We ran AM05 on In2BiO5 (space group C2/c) and found that its calculated band-gap energy is 0.00 eV.
We ran HSE06 hybrid DFT on Si2N2O (space group Cmc21) (+2.4% shear strain between [100] and [010]) and found that its calculated band-gap energy is 6.61 eV.
When orthorhombic EuAu (space group Cmcm) ((001) in-plane biaxial strain of -1.6%) is calculated with DFT (PBEsol), the calculated band-gap energy is 0.00 eV.
When tetragonal TaNi6Cd (space group P4/mmm) ((001) in-plane biaxial strain of -1%) is calculated with BEEF-vdW, the calculated band-gap energy is 0.00 eV.